DFT results

## amorphous InGaZnO4 of low density (5.53 g/cm³), Zn atom (neighbours O at 1.94, 1.99, 2.02 and 2.07 Å; H at 1.67 Å; nearest metal Ga at 2.91 Å; 1.67 Å from the defect) at interstitial H (charge 0; as H on metal; nearest metals Zn at 1.7 Å, Zn at 1.7 Å, Ga at 3.0 Å, Zn at 3.3 Å and In at 3.4 Å)
HSE06 on r²SCAN geometries results
remark: a learned potential made the glass; the structure isn't a minimum in HSE06; this form is never the stable one in HSE06
l = 0 component of the spin population in the atom's PAW augmentation sphere: -0.001 electrons
p-projected spin density integrated over the atomic PAW sphere: 0.015 electrons
local d spin magnetization in the PAW sphere: 0.069 electrons